{"formula": "BaMgF2I2", "sg": "Cm, No. 8", "xc": "r²SCAN", "energy of formation [eV per atom]": -2.84}
{"formula": "HfWO5", "sg": "I4mm, No. 107", "xc": "r²SCAN", "energy of formation [eV per atom]": -2.74}
{"formula": "Ga2AlSbAs2", "sg": "Imm2, No. 44", "xc": "PBEsol+D3", "remark": "doubtful: it includes the strain energy of another functional's geometry", "energy of formation [eV per atom]": -0.22}
{"formula": "Sr2HfTiO6", "sg": "I4/m", "xc": "r²SCAN", "remark": "doubtful: it includes the strain energy of another functional's geometry", "energy of formation [eV per atom]": -3.53}
{"formula": "Ba2TiTaO6", "sg": "P4/mmm, No. 123", "xc": "PW91", "energy of formation [eV per atom]": -3.19}
{"formula": "MoSeTe", "case": "2D sheet", "xc": "r²SCAN", "energy of formation [eV per atom]": -0.28}
{"formula": "RhCd2", "sg": "P4/mmm, No. 123", "xc": "WC", "energy of formation [eV per atom]": -0.13}
{"formula": "Ir2NiCu", "sg": "P-6m2, No. 187", "xc": "GGA-PBE", "energy of formation [eV per atom]": 0.09}
{"formula": "AlBAs2", "sg": "C2/m, No. 12", "xc": "rVV10", "energy of formation [eV per atom]": 0.01}
{"formula": "WMoN2", "sg": "P3m1, No. 156", "xc": "GGA-PBEsol", "energy of formation [eV per atom]": -0.50}
{"formula": "Sr2ZrTiO6", "sg": "Amm2, No. 38", "xc": "MACE-MPA-0+D3(BJ) (machine-learned potential)", "energy of formation [eV per atom]": -3.40}
{"formula": "SnSi11", "sg": "Cm, No. 8", "xc": "LAK", "remark": "doubtful: it includes the strain energy of another functional's geometry", "energy of formation [eV per atom]": 0.18}
{"formula": "ThSi", "sg": "P63/mmc, No. 194", "case": "starting prototype: NiAs", "xc": "GGA-PBEsol", "energy of formation [eV per atom]": -0.32, "measured": "ThSi (Pnma): formation enthalpy = -126 kJ/mol, or -0.653 eV/atom (298 K)"}
{"formula": "ZrO2", "sg": "Pnma, No. 62", "xc": "SevenNet-0 (machine-learned potential)", "energy of formation [eV per atom]": -3.22, "measured": "ZrO2 (monoclinic, P21/c): formation enthalpy = -1100.6 kJ/mol (298 K)"}
{"formula": "Sr2Zr2Sb3Cl3", "sg": "Amm2, No. 38", "xc": "PET-OMat-S (machine-learned potential)", "energy of formation [eV per atom]": -1.20}
{"formula": "WSTe", "sg": "P-6m2, No. 187", "xc": "rev-vdW-DF2", "energy of formation [eV per atom]": -0.43}
{"formula": "ZrMoP", "sg": "P-62m, No. 189", "xc": "optB88-vdW", "remark": "doubtful: it includes the strain energy of another functional's geometry", "energy of formation [eV per atom]": -0.97}
{"formula": "Co2PtRuSi4", "sg": "Pm, No. 6", "xc": "GGA-PBE", "remark": "doubtful: it includes the strain energy of another functional's geometry", "energy of formation [eV per atom]": -0.57}
{"formula": "CuCl2", "sg": "P4/mmm, No. 123", "xc": "PBE+D3(BJ)", "energy of formation [eV per atom]": -0.31, "measured": "CuCl2 (C2/m): formation enthalpy = -220.1 kJ/mol, or -0.7604 eV/atom (298 K)"}
{"formula": "ZnSn2O3", "case": "sheet", "xc": "DFT-LDA", "remark": "doubtful: it includes the strain energy of another functional's geometry", "energy of formation [eV per atom]": -1.39}
{"formula": "LiCuAg6O4", "sg": "C2, No. 5", "xc": "MACE-MPA-0+D3(BJ) (machine-learned potential)", "energy of formation [eV per atom]": -0.43}
{"formula": "Ta2VC3", "sg": "Immm, No. 71", "xc": "r²SCAN", "energy of formation [eV per atom]": -0.66}
{"formula": "ZnSiO3", "sg": "Pbcm", "xc": "GGA-PBEsol", "energy of formation [eV per atom]": -2.28, "measured": "ZnSiO3 (phase not stated): formation enthalpy = -1232 kJ/mol, or -2.554 eV/atom (298 K)"}
{"formula": "Na2PtH4", "sg": "I4/mmm", "xc": "r²SCAN", "remark": "doubtful: it includes the strain energy of another functional's geometry", "energy of formation [eV per atom]": -0.45}
{"formula": "Cd3HgZn2S6", "sg": "Cm, No. 8", "xc": "DFT-LDA", "remark": "doubtful: it includes the strain energy of another functional's geometry", "energy of formation [eV per atom]": -0.65}
{"formula": "Ga2AlP3", "sg": "I-4m2, No. 119", "xc": "PW91", "remark": "doubtful: it includes the strain energy of another functional's geometry", "energy of formation [eV per atom]": -0.49}
{"formula": "Ga2SeTe2", "case": "2D sheet", "xc": "PET-OMat-S (machine-learned potential)", "energy of formation [eV per atom]": -0.23}
{"formula": "NbTaSTe3", "sg": "P3m1, No. 156", "xc": "PET-OMat-S (machine-learned potential)", "remark": "doubtful: it includes the strain energy of another functional's geometry", "energy of formation [eV per atom]": -0.55}
{"formula": "Sn2SSe3", "sg": "P3m1, No. 156", "xc": "PBE+D3(BJ)", "energy of formation [eV per atom]": -0.41}
{"formula": "InN", "sg": "P-6m2, No. 187", "case": "starting prototype: WC", "xc": "DFT-LDA", "energy of formation [eV per atom]": 0.37, "measured": "InN (P63mc): formation enthalpy = -4.1 kcal/mol (298.15 K)"}
{"formula": "Ga2PBr", "sg": "R3m, No. 160", "xc": "PBE+D3(BJ)", "energy of formation [eV per atom]": -0.29}
{"formula": "YIn5N6", "sg": "P2/m, No. 10", "xc": "GGA-PBEsol", "energy of formation [eV per atom]": -0.21}